Simulation summary

[LAK on r²SCAN geometries] a-InGaZnO4 (cooling rate 270 K/ps), Zn atom (bonded to 4 O at 1.88 to 2.04 Å), melt-quench model no. 8, without defects (remark: such values missed their lab check; a learned potential made the glass): ⁶⁷Zn C_Q = -16.4 MHz